Calculated properties

We ran r²SCAN on a CdPtHf₄(100) slab (C2/m, #12) (5.8 Å thin film) and found that its density of states within about 0.2 eV of the Fermi energy is 1.966 states/eV per atom.